Task: estimate the r²SCAN result for Al₃Ta in contact with a-Al₂O₃ (remark: a learned potential made the glass; this method failed a lab check: effective work function on HfO₂).
Answer: EWF 3.68 eV

Q: What does r²SCAN give for HfRu on amorphous ZrO2 (remark: a learned potential made the glass; this method failed a lab check: effective work function on HfO₂)?
A: The EWF is 3.87 eV.

Task: estimate the r²SCAN result for Ni3Ta on amorphous SiO2 (remark: a learned potential made the glass).
Answer: EWF 4.32 eV, work function of the separated electrode 4.47 eV and unrelaxed interfacial separation energy per unit area 0.911 J/m^2

Q: What does r²SCAN give for La₃Ti in contact with a-ZrO₂ (remark: a learned potential made the glass; this method failed a lab check: effective work function on HfO₂)?
A: The EWF is 3.57 eV.

Q: What does r²SCAN give for CrPb in contact with a-Al₂O₃ (remark: a learned potential made the glass; this method failed a lab check: effective work function on HfO₂)?
A: The EWF is 4.32 eV.

Q: What does r²SCAN give for Ti₃Y in contact with a-ZrO₂ (remark: a learned potential made the glass; this method failed a lab check: effective work function on HfO₂)?
A: The EWF is 3.59 eV.

Q: What does r²SCAN give for Nb3Mo on amorphous Al2O3 (remark: a learned potential made the glass; this method failed a lab check: effective work function on HfO₂)?
A: The EWF is 3.83 eV.

Task: estimate the r²SCAN result for Mn₃Co in contact with a-SiO₂ (remark: a learned potential made the glass).
Answer: EWF 4.30 eV, work function of the separated electrode 4.52 eV and unrelaxed interfacial separation energy per unit area 0.924 J/m^2